Calculated properties

Compound & System & Method & Remark & Activation barrier (from the adsorbed state) [eV] & Transition-state energy (relative to the separated reactants) [eV] & Reverse barrier (from an intermediate) [eV] & Overall barrier (largest rise from any state to a later one, desorption included) [eV] \\
\hline
α-cristobalite SiO2(101) with 4.9 single silanols per nm² & etch step (*O)SnF3 + HF(g) → *OH + SnF4(g) (HF breaking the last Sn-O back bond; once the site has reacted with 2 HF; Sn in place of the reacting Si atom; the site also has a dative bond to *OH), 1.63 nm² cell & r2SCAN+rVV10 & this method missed its lab check on barriers & 0.84 & 0.14 & 0.28 & 1.83 \\